First-principles data

We ran HSE06+D3 on a two-dimensional structure of Y₂CI₂ [R3̄m] (1-layer) and found that its calculated E_gap is 1.21 eV.